First-principles data

* Ca1 Ga4 O7 (C2/c, #15): HSE06 hybrid DFT calculated band gap 4.48 eV
* H1 I1 S1 Sn1 (C2/m, #12): HSE06 hybrid DFT calculated band gap 2.06 eV
* Nb1 Ni2 Ti2 (P4/mbm, #127): r2SCAN meta-GGA calculated band gap 0.00 eV
* Rb2K3O3 (Cm): HSE06 hybrid DFT calculated band gap 0.00 eV
* C10H12AgN3O6 (P-1): HSE06 hybrid DFT calculated band gap 3.72 eV
* Cr1 Gd1 O6 Te1 (P$\bar{3}$1c, #163): HSE06 hybrid DFT calculated band gap 4.51 eV
* Ba1 Mn2 O4 (P2$_1$/m, #11): HSE06 hybrid DFT calculated band gap 3.04 eV
* V1 Zr1 (P4/nmm, #129): r2SCAN meta-GGA calculated band gap 0.00 eV